Simulation summary

[r2SCAN+rVV10] Fm-3m TaC(100) on P-3m1 MgCl2(0001): minimum interfacial distance = 3.28 Å, interface dipole = 0.65 eV
[r2SCAN+rVV10] orthorhombic TiSi (110) on cubic Si (100): minimum interfacial distance = 2.33 Å, interface dipole = -0.42 eV
[r2SCAN+rVV10] CuAu (101) in contact with HfO2 (111) (baddeleyite structure): film–substrate separation = 1.89 Å
[r2SCAN+rVV10] film of tetragonal ZnGeAs2 (110) on tetragonal InGaP2 (100) [zincblende (110)] (remark: not checked against measurements): Ev(ZnGeAs2) - Ev(InGaP2) = 0.43 eV, Ec(ZnGeAs2) - Ec(InGaP2) = -0.36 eV